Calculated properties

r2SCAN shifted to the HSE06 gap+SOC run on Rb3Na2TlBi2 [P3m1] finished: refractive index n (λ → ∞) = 3.84, high-frequency dielectric constant = 14.7, refractive index at 589 nm = 2.58, birefringence in the long-wavelength limit = 0.087, birefringence Δn at 589 nm = 0.081, direct absorption onset at α = 1 μm⁻¹ = 0.57 eV
r²SCAN run on ZrHfSi [Ima2, No. 46] finished: cell volume per atom = 19.0 Å^3/atom
r²SCAN run on AlGaZrSc [P2/m, No. 10] finished: nearest-neighbour Sc–Ga distance = 2.97 Å, nearest-neighbour Zr–Al distance = 2.97 Å
r²SCAN run on Sn7Pt2Sr3 [Cmmm, No. 65] finished: avg. Bader charge (Sr) = 1.38 e, avg. Bader charge (Pt) = -1.40 e, avg. Bader charge (Sn) = -0.19 e
r2SCAN shifted to the HSE06 gap run on RhCu3F9 [Cc, No. 9] finished: real part of the refractive index for E ∥ b at 589 nm = 1.69, refractive index for 589 nm light polarised at an angle of 21° to the a-axis = 1.77, 589 nm refractive index for polarization 59° off the c-axis = 1.82
r²SCAN run on SnIn2Mg6 [P42/mnm, No. 136] finished: In 5s PDOS at EF (states/eV/In atom) = 0.092, In 5p PDOS at EF (states/eV/In atom) = 0.59, Sn 5s PDOS at EF (states/eV/Sn atom) = 0.12, Sn 5p PDOS at EF (states/eV/Sn atom) = 0.43
r2SCAN+rVV10 run on Ba8RhPt3 [R-3m] finished: D(EF) with spin-orbit interaction = 0.44 per eV per atom
r2SCAN+rVV10 run on C12H10Cl2N6S2Zn [C2/c, No. 15] finished: Zn 3d orbital occupancy per atom = 10, Zn 3d-band center vs. VBM (occupied states) = -5.65 eV, C 2p orbital occupancy per atom = 2.7, C 2p-band center vs. VBM (occupied states) = -5.18 eV, N 2p orbital occupancy per atom = 3.8, N 2p-band center vs. VBM (occupied states) = -4.85 eV
r2SCAN+SOC run on Ag2Ta2(P2O7)3 [P63/m] finished: bandgap (r2SCAN, SOC included) = 1.95 eV
r2SCAN+rVV10 run on ordered Sr0.5Ca0.5As [P-62m, No. 189] finished: pressure coefficient of the band gap dE_g/dP = 4.7 meV/GPa, calculated dE_g/d ln V = -0.23 eV, calculated derivative of the smallest direct gap with respect to ln V = 0.09 eV, bulk modulus (K) = 48.2 GPa
r2SCAN+rVV10 run on Bi3Pr5 [P63/mcm, No. 193] finished: electric field gradient Vzz at Bi = 15.0 ×10²¹ V/m², asymmetry parameter of the electric field gradient at Bi = 0.66, magnitude of the Bi quadrupole coupling constant = 153 MHz, max. NQR freq. (Bi) = 24.6 MHz
r²SCAN run on CuTiSiAs [P4/nmm, No. 129] finished: formation energy = -0.51 eV atom⁻¹